First-principles data

Crystal, Space group, Case, Theory, Remark, Result
PbSnO3 with the defect pyrochlore structure, -, "stress-free, space group Ima2", HSE06 on r2SCAN+rVV10 geometries, not checked against measurements; the defect-pyrochlore cell's phonons weren't tested, calculated band-gap energy 3.0 eV
gas-phase dissociative electron attachment e⁻ + MoO2Et → Mo(O)Et⁻ + O, -, -, ωB97M-V//ωB97X-D3(BJ), not checked against measurements; a ground state's spin is unsure, minimum energy thermochemically required for the reaction at 0 K 5.62 eV
"dangling bond on a Si atom back-bonded to three Si, near the interface between SiO2 and Si-strained Si0.75Ge0.25(001)", -, "0.8 Å into the Si0.75Ge0.25 from interface 2, total charge +1, reaction: Si-H + H in a bond of the channel → bare Si + H2", DFT-HSE06, one path at one site in one model; the H2 is bound to the site; this method missed its lab check, "ΔE of the transition state vs. lone neutral DB, free H2 and one hole at E_VBM(Si0.75Ge0.25) 0.73 eV; ΔE of the final state (reference: dangling bond alone at q = 0, free H2, one hole at the Si0.75Ge0.25 VBM) 0.35 eV"
gas-phase reaction CuCl + HCOOH → Cu(HCOO) + HCl, -, -, collision-limit rate theory on CCSD(T)//ωB97X-D3(BJ), "the same calculation in ωB97M-V missed its lab check on rates; no saddle was found, and the real rate may be far lower; the pair may be trapped as a complex", upper bound on log10 k_HPL at 100 °C (k in cm³/molecule/s) -14.9; upper bound on log10 k_HPL at 200 °C (k in cm³/molecule/s) -13.8; upper bound on log10 k_HPL at 300 °C (k in cm³/molecule/s) -13.1; upper bound on log10 k_HPL at 400 °C (k in cm³/molecule/s) -12.5
amorphous SiOCN with 11% H (modelled as Si40O40N18C10H14), -, "one Xe atom, at one cell's bottleneck, in a ring of 8 Si, 1 C, 2 N and 5 O atoms, centred 2.14 Å from the nearest atom of the undisturbed glass, closest contact Xe to H 2.49 Å", transition-state theory on r2SCAN+rVV10, not checked against measurements; the glass is a bond-switching model; may hold only below about 10^4 Pa; uncertain by an order of magnitude or more; a real film may be far more permeable, decimal logarithm of the permeability P (mol m⁻¹ s⁻¹ Pa⁻¹) of that simulation cell in the dilute-gas limit at 25 °C -40.3
"trisilylamine adsorbed on hydroxylated monoclinic ZrO2(-111), with 4.5 bridging OH per nm²", -, "coverage 0.75 per nm², intact", rev-vdW-DF2//r2SCAN+rVV10, not checked against measurements, "energy of adsorption, negative when adsorption is favorable -1.05 eV"
"Co(CO)3 + HI → CoHI(CO)3 (gas phase, oxidative addition)", -, -, ωB97M-V//ωB97X-D3(BJ), -, quantum tunnelling correction factor at 100 °C from the Eckart model for the highest transition state 1; quantum tunnelling correction factor at 200 °C from the Eckart model for the highest transition state 1; quantum tunnelling correction factor at 300 °C from the Eckart model for the highest transition state 1; quantum tunnelling correction factor at 400 °C from the Eckart model for the highest transition state 1
"Si0.5Ge0.5(100)-(2×1), with one F on each dimer atom", -, "etch step (*Si)2(*SiF)GeF + HF(g) → (*Si)2GeF2 + *SiHF (HF breaking the Ge-Si dimer bond), at a site where one Ge atom starts bonded to F at 1.74, Si at 2.40, Si at 2.41, Si at 2.46 Å, 1.22 nm² cell", r2SCAN+rVV10, one random arrangement of the alloy, length of the newly formed Ge-F bond in the product 1.73 angstrom; length of the newly formed Si-H bond in the product 1.47 angstrom
ordered Hf0.5Zr0.5O2, Pc, "Cu on the Hf site, net spin 2 μB at charge -1 and 1 μB at charge -2", DFT-r2SCAN, such values missed their lab check, "Franck–Condon shift dFC in charge state -1, from the geometry of charge state -2 0.82 eV; Huang–Rhys factor S for relaxation in charge state -1 from the geometry of charge state -2 17; effective phonon frequency ħΩ for charge state -1 in the -1/-2 configuration coordinate diagram 38 meV; Franck–Condon shift dFC in charge state -2, from the geometry of charge state -1 0.89 eV; Huang–Rhys factor S for relaxation in charge state -2 from the geometry of charge state -1 22; effective phonon frequency ħΩ for charge state -2 in the -1/-2 configuration coordinate diagram 33 meV"
interstitially incorporated Ru in amorphous Zr2Al2O7, -, "charge 0, mean over cells", DD-PBE0 on r2SCAN geometries, not checked against measurements; a learned potential made the glass, migration barrier over 10 Å from the lowest-energy site 2.59 eV
amorphous gallium-zinc oxide (1:2 Ga:Zn), -, H that isn't a hydroxyl's at an O vacancy holding one H (charge 0; with one electron trapped on metals), LAK on r2SCAN geometries, not checked against measurements; a learned potential made the glass; such forms are almost never the stable ones; some sites may ionize in a larger cell, "mean value of the isotropic ¹H hyperfine parameter over 10 sites 19 MHz; lowest of 10 site values of the isotropic ¹H hyperfine parameter -1 MHz; maximum ¹H Fermi contact term among 10 sites 54 MHz; site-to-site variation in the isotropic ¹H hyperfine coupling (1σ, 10 sites) 20 MHz; isotropic ¹H hyperfine coupling (mean over the 3 sites where it's bonded to 1 Ga and 1 Zn) 18 MHz; isotropic ¹H hyperfine coupling (mean over the 3 sites where it's bonded to 2 Zn) 13 MHz"
formation of HF* and H* from H2* and F* on the Si-terminated IrSi (011) facet in the b < a < c cell setting, -, -, r2SCAN+rVV10//rev-vdW-DF2, not checked against measurements, ΔrE for separately adsorbed species 0.97 eV
baddeleyite-type hafnium dioxide, -, "P on the Hf site, charge +1", DFT-r2SCAN, such values missed their lab check, "initial-state O 1s core-level binding energy shift relative to the pristine crystal for an atom 3.4 Å from the defect center 0.19 eV; initial-state O 1s core-level binding-energy shift relative to the perfect crystal (single atom 3.5 Å from the defect center, lower value of the 2 inequivalent sites at that distance) 0.10 eV; O 1s BE(defective) − BE(pristine), initial state only, single atom, higher-valued of 2 kinds of site at 3.5 Å from the defect centre 0.29 eV"
antiparallel bilayer of HfS2 on H-MoTe2 in AbA CbA stacking, -, "sites lettered from the bottom, anions in capitals, strained to a common lattice", HSE06-D3(BJ) on r2SCAN+rVV10 geometries, not checked against measurements, potential step (top vacuum minus bottom vacuum) -86.6 mV
adsorbed SiHF on the Mo–Si-terminated t-MoSi2(110) surface (t = tetragonal), -, -, r2SCAN+rVV10//rev-vdW-DF2, the same calculation in rev-vdW-DF2 missed its lab check, "reaction energy to form it from the gases HF, SiH4 and H2 -2.22 eV"
RuH2(PF3)2* dissociation to RuH(PF3)2* + H* over the Ru/Si-terminated CsCl-type RuSi(110) slab, -, -, optB88-vdW//rev-vdW-DF2, this method puts whole depositions too far uphill, ΔrE for separately adsorbed species 0.10 eV
"hydroxylated wurtzite ZnO(0001), OH_br density = 5.6 nm⁻² (br = bridging)", -, "reaction O-H* + SiH(NMe2)3 → O-SiH(NMe2)2* + HNMe2 (first ligand exchange), 1.08 nm² cell", r2SCAN+rVV10, the polar slab has an unscreened field, Si-O bond length of the newly formed bond in the product 1.66 angstrom
AlN (aluminium nitride), P63mc, "ordered Sn-for-Al substitution (1 per 8 Al sites), wurtzite structure, neutral Al7SnN8 cell of symmetry P3m1, in tension along [0001], other stresses relaxed", DFT-PBEsol, -, "σ_true (tension, ε = 1%) 2.79 GPa; σ_true (tension, ε = 2.5%) 7.10 GPa; σ_true (tension, ε = 5%) 14.2 GPa; σ_true (tension, ε = 7.5%) 21.0 GPa; σ_true (tension, ε = 10%) 26.6 GPa; σ_true (tension, ε = 12.5%) 29.7 GPa"
wurtzite cadmium(II) sulfide, P63mc, "C on the Cd site, with the pure elements as reservoirs", r2SCAN+rVV10 with HSE06 band edges, not checked against measurements, "formation energy for EF in the middle of the band gap 5.59 eV; energetically most favorable charge state, Fermi level halfway between VBM and CBM 1 e"
gaseous Hf(OEt)4, -, name: tetraethoxohafnium, PBE0-D3(BJ)//ωB97X-D3(BJ), not checked against measurements, first vertical ionization energy 8.82 eV; adiabatic IE 8.61 eV
CH3CH(CH)NC(CH3)N* + O* → CH3CH(C)NC(CH3)N* + OH* on Co(0001), -, -, harmonic transition-state theory on RPBE//rev-vdW-DF2, -, "log10 of the forward rate coefficient in s⁻¹ per surface site at 200 °C, for unit coverages of the reactants -0.5; log10 of the forward rate coefficient in s⁻¹ per surface site at 300 °C, for unit coverages of the reactants 1.9; log10 of the forward rate coefficient in s⁻¹ per surface site at 400 °C, for unit coverages of the reactants 3.6; log10 of the site-normalized backward rate constant in s⁻¹ at unit coverages, 300 °C 0.2"
S-for-Hf substitution in a freestanding 1T-phase HfS2 monolayer, -, -, r2SCAN+rVV10, one charge is never the lowest in HSE06 (negative U); such values missed their lab check, acceptor ionization energy (0/1-) 1.52 eV; (0/1-) charge transition level below the CBM 0.10 eV; ε(0/-1) vs. vacuum -5.18 eV; (1-/2-) charge transition level above the VBM 1.60 eV; (1-/2-) charge transition level below the CBM 0.03 eV; ε(-1/-2) vs. vacuum -5.11 eV
interstitial molecular O2 in amorphous Ga2O3, -, "at a site beside a void where it rests at charge 0 as a triplet O2 molecule, with O bonded to no metal, and O bonded to no metal", HSE06 (relaxed in HSE06), "a learned potential made the glass; not checked against measurements, and a related check on crystals missed; one site in one model", effective Hubbard correlation energy U of the defect 0.32 eV
HCOOH on Cl-precovered Rh(111) (6.0 Cl/nm²), -, 1.01 nm² cell, rev-vdW-DF2, -, closest O(ads)–Rh(surf) contact 2.16 angstrom; longest O–C bond in the adsorbed species 1.31 angstrom; d_C–H of the adsorbed species 1.10 angstrom; d_O–H of the adsorbed species 1.01 angstrom